When a H$_{\mathrm{i}}$ center in SbAsSe$_3$ (Pnma, no. 62) is calculated with r2SCAN+rVV10, against HSE06's band edges, the defect's deepest level, from the nearer band edge is 0.10 eV, the defect's donor level, below the conduction-band bottom is 0.10 eV, the defect's acceptor level, above the valence-band top is 0.83 eV and the formation energy of interstitial H⁺ at the valence-band top is 0.73 eV.
When a (210)-oriented surface of Hf$_3$TiSi$_4$O$_{16}$ (P$\bar{4}$m2, no. 115) is calculated with DFT-r2SCAN, the surface energy is 1.35 J/m2.
We ran DFT-r2SCAN on Co$_3$Ni$_4$Ga$_5$ (P$\bar{3}$m1, no. 164) and found that its volume is 11.8 Å³/atom.
We ran DFT-r2SCAN on the (203) surface of Zr7N9 (C2/m) and found that its surface energy is 1.98 J/m2.
When Mn$_4$AlSi$_3$N$_8$ (P1, no. 1) is calculated with DFT-r2SCAN, the energy of formation is -1.00 eV/atom.
We ran DFT-r2SCAN on BaSrSc$_8$Os$_6$Sb$_2$ (P4mm, no. 99) and found that its mean surface energy of the equilibrium shape is 0.63 J/m², its share of the equilibrium shape on its main form of face is 72 %, its flatness of the equilibrium shape is 4.89, its elongation of the equilibrium shape is 1, its sphericity of the equilibrium shape is 0.62 and its formation energy of a 5 nm particle is -0.483 eV per atom.
We ran r2SCAN+rVV10 on Co$_2$GeSe (Pmn2$_1$, no. 31) and found that its net moment is 0.00 μB/atom.
We ran r2SCAN+rVV10 on a (01$\bar{1}$5)-oriented surface of RaB$_2$O$_4$ (R$\bar{3}$, no. 148) and found that its ionization energy is 5.24 eV.